Computed values

PBEsol run on In3GaSe4, two-dimensional structure, in-plane strain: +4%, biaxial finished: mean electron effective mass = 0.15 electron masses